Formula	System	Theory	Remark	Result
CCHCHCHO* + O* → CCHCHCO* + OH* on Ru(10-11)	-	harmonic transition-state theory on r2SCAN+rVV10//rev-vdW-DF2	the same calculation in rev-vdW-DF2 missed its lab check on barriers	log10 of the forward rate constant in site⁻¹ s⁻¹ at 200 °C and unit coverages -1.4; log10 of the forward rate constant in site⁻¹ s⁻¹ at 300 °C and unit coverages 1.2; log10 of the forward rate constant in site⁻¹ s⁻¹ at 400 °C and unit coverages 3.0; log10 of the reverse rate constant in s⁻¹ at 300 °C, per site at unit coverages 1.4
scission of surface-bound CH2CH into surface-bound CH2 and CH on Mo(111)	-	harmonic transition-state theory on rev-vdW-DF2	this method missed its lab check on barriers	log10 of the forward rate constant in s⁻¹ at 200 °C 7.5; log10 of the forward rate constant in s⁻¹ at 300 °C 8.5; log10 of the forward rate constant in s⁻¹ at 400 °C 9.2; log10 of the reverse rate constant in s⁻¹ at 300 °C, per site at unit coverages 5.1
CCCCC* formation from the C5* ring on Rh(111)	ring-C5: a ring of bare carbon atoms	harmonic transition-state theory on optB88-vdW//rev-vdW-DF2	the same calculation in rev-vdW-DF2 missed its lab check on barriers	log10 of the forward rate constant in s⁻¹ at 200 °C 10.7; log10 of the forward rate constant in s⁻¹ at 300 °C 11.2; log10 of the forward rate constant in s⁻¹ at 400 °C 11.5; log10 k_r (s⁻¹) for the reverse reaction at 300 °C -5.4
the reaction TiCp2* → Ti(Cp)* + (Cp)* on Si-terminated C54-TiSi2(111)	-	harmonic transition-state theory on rev-vdW-DF2	this method missed its lab check on barriers; DFT didn't follow the whole path	log10 of the forward rate constant in s⁻¹ at 200 °C 4.1; log10 of the forward rate constant in s⁻¹ at 300 °C 5.6; log10 of the forward rate constant in s⁻¹ at 400 °C 6.6
IrHCl2* + H* → IrCl2* + H2* on Ir(111)	-	harmonic transition-state theory on optB88-vdW//rev-vdW-DF2	the same calculation in rev-vdW-DF2 missed its lab check on barriers; only an estimate, as no saddle converged	log10 of the forward rate constant in site⁻¹ s⁻¹ at 200 °C and unit coverages 1.8; log10 of the forward rate constant in site⁻¹ s⁻¹ at 300 °C and unit coverages 4.3; log10 of the forward rate constant in site⁻¹ s⁻¹ at 400 °C and unit coverages 6.0
surface decomposition of SiF2I* to SiFI* + F* on the Si termination of tetragonal-phase MoSi2(112)	-	harmonic transition-state theory on RPBE//rev-vdW-DF2	only an estimate, as no saddle converged	log10 of the forward rate constant in s⁻¹ at 200 °C 6.6; log10 of the forward rate constant in s⁻¹ at 300 °C 7.6; log10 of the forward rate constant in s⁻¹ at 400 °C 8.3; log10 of the reverse rate constant in s⁻¹ at 300 °C, per site at unit coverages 7.4
the reaction Al(CH3CH(CH2)CH3)3Cl* → Al(CH3CH(CH2)CH3)3* + Cl* on Al/Rh-terminated RhAl(110)	-	harmonic transition-state theory on RPBE//rev-vdW-DF2	the barrier may be too low, as DFT didn't follow the whole path	log10 of the forward rate constant in s⁻¹ at 200 °C 9.8; log10 of the forward rate constant in s⁻¹ at 300 °C 10.5; log10 of the forward rate constant in s⁻¹ at 400 °C 10.9; log10 of the reverse rate constant in s⁻¹ at 300 °C, per site at unit coverages 10.3
loss of one Cl atom from adsorbed SiCl3CH3 to the Ni/Si-terminated NiSi(111) surface, leaving SiCl2CH3* and Cl*	-	harmonic transition-state theory on RPBE//rev-vdW-DF2	the reactant is unbound in this method, so this means little	log10 of the forward rate constant in s⁻¹ at 200 °C 2.4; log10 of the forward rate constant in s⁻¹ at 300 °C 4.1; log10 of the forward rate constant in s⁻¹ at 400 °C 5.3
reaction Mo((CH3)3CN)2(N(CH3)2)2(NH)* → Mo((CH3)3CN)2(HN(CH3)2)(N(CH3)2)N* on Mo/N-terminated β-Mo2N(001)	-	harmonic transition-state theory on r2SCAN+rVV10//rev-vdW-DF2	the same calculation in rev-vdW-DF2 missed its lab check on barriers; further bonds break past the saddle	log10 of the forward rate constant in s⁻¹ at 200 °C 4.8; log10 of the forward rate constant in s⁻¹ at 300 °C 6.1; log10 of the forward rate constant in s⁻¹ at 400 °C 7.1; log10 k_r (s⁻¹) for the reverse reaction at 300 °C 7.4
loss of one H atom from adsorbed Co(CH2CHCH2) to the surface, forming Co(CH2CHCH)* and H*, on Si-terminated CoSi2(111)	-	harmonic transition-state theory on RPBE//rev-vdW-DF2	-	log10 of the forward rate constant in s⁻¹ at 200 °C -2.1; log10 of the forward rate constant in s⁻¹ at 300 °C 0.3; log10 of the forward rate constant in s⁻¹ at 400 °C 2.1; log10 of the reverse rate constant in s⁻¹ at 300 °C, per site at unit coverages 5.0
scission of surface-bound CH2CHCHCHCHCHCC into surface-bound CHCHCHCC and CH2CHCH on Cu(111)	-	harmonic transition-state theory on RPBE//rev-vdW-DF2	-	log10 of the forward rate constant in s⁻¹ at 200 °C -7.0; log10 of the forward rate constant in s⁻¹ at 300 °C -3.6; log10 of the forward rate constant in s⁻¹ at 400 °C -1.2; log10 of the reverse rate constant in s⁻¹ at 300 °C, per site at unit coverages 8.6